crystal	case	method	cell length a [Å]	mean nearest-neighbour distance [Å]	z_max − z_min of the atomic positions [Å]	mean bond length at the Mo site for 6-fold coordination [Å]
MoS₂	nanosheet	PBE	3.183	2.413	3.127	2.413